First-principles data

cubic Al5 Dy3 O12 [Ia-3d, No. 230] | HSE06+D3 | density: 6.42 g cm⁻³ | energy relative to competing phases: 10 meV atom⁻¹ [experiment: density = 6.2 g/cm³ (garnet)]
LaFe(BO3)2 [R-3] | r2SCAN+U | ΔEf: -2.8 eV per atom